* amorphous SiO2 with 4.1 OH per nm², reaction O-H* + BCl3 → O-BCl2* + HCl, 1.45 nm² cell, gas at 10 Pa: transition-state theory on r2SCAN+rVV10 (remark: this method missed its lab check on sticking probabilities; one patch of a glass that a learned potential made; the slab has a lower form) Arrhenius activation energy referenced to the adsorbed state at 250 °C 0.26 eV, log10 of the prefactor of the reaction from the adsorbed state in s⁻¹ at 250 °C 13.0, log10(k/s⁻¹) from the adsorbed state at 250 °C 10.5, log10 of the rate constant of the reverse reaction in s⁻¹ at 250 °C 8.6, log10 of the fraction of impinging molecules that react at 250 °C -0.1
* a-Si3N4 with 4.3 NH2/nm² and 4.3 NH/nm², reaction CoCp(CO)2 → Co(C5H5)(CO)* + CO (CoCp(CO)2 = dicarbonyl(cyclopentadienyl)cobalt), at a gas pressure of 10 Pa, in a 1.16 nm² simulation cell: transition-state theory on optB88-vdW//r2SCAN+rVV10 (remark: r2SCAN+rVV10 missed its lab check on sticking probabilities; a spin crossing wasn't calculated; its edge-sharing tetrahedra may be unusually reactive; its electronic state is in doubt; one patch of a glass that a learned potential made; the slab has a lower form; with estimated vibrations) Arrhenius activation energy referenced to the adsorbed state at 250 °C 1.45 eV, log10(k/s⁻¹) from the adsorbed state at 250 °C -2.8, log10 of the rate constant of the reverse reaction in s⁻¹ at 250 °C 8.0, log10 of the fraction of impinging molecules that react at 250 °C -13.1